First-principles data

With DFT (PBEsol), we obtain for ordered SrRu₂SiAs₀.₅P₀.₅ [Amm2] (-3% uniaxial deformation along [010]) (remark: doubtful) an E_strain of 13.20 meV/atom.
Calculations on InGaAl2P4 [P-4m2] with AM05 yield a calculated bandgap of 1.55 eV.
Calculations on MgAl2Se4 [I-42m] (-1.5% biaxial strain in the (001) plane) with GW (G0W0@r²SCAN) yield a calculated bandgap of 3.80 eV.
With DFT (PBEsol), we obtain for rock-salt CaSe [Fm-3m] a V/N of 25.3 Å^3/atom.